Calculated properties

Compound & Space group & System & Method & Remark & Calculated band gap [eV] \\
\hline
AuAg & Pmmn & (010) surface, 10.1 Å film & PBEsol & - & 0.0 \\
HfSSe & P2/m & sheet, 3 layers & PBEsol & - & 0.4 \\
ZnSnAsP & Cc & - & HSE06@PBE & - & 1.0 \\
HfScW2V2 & Imm2 & - & optB88-vdW & - & 0.0 \\
Bi4Sb4TeSe11 & Pm & - & PBEsol+D3 & doubtful: the gap is so narrow that the bands may be crossed or inverted & 0.1 \\
zinc sulfate (ZnSO4) & I-4 & - & PBEsol+D3(BJ) & doubtful: it relaxed to a cell whose proportions differ from the given one's by over 8% & 4.5 \\
LaYAl2O6 & R32 & - & LDA & - & 4.5 \\
InGaPAs(11-20) & R3m & d_slab = 6.2 Å & LDA & - & 0.3 \\
Zr4AgCu(100) & C2/m & d_slab = 11.4 Å & LDA & - & 0.0 \\
InGaAlAs3 & P3m1 & - & HSE06@PBE & - & 0.9 \\
Al2AsSb(11-20) & P3m1 & d_slab = 6.3 Å & HSEsol & - & 1.2 \\
PtGeO3(010) & Cc & d_slab = 5.9 Å & PBEsol & - & 0.4 \\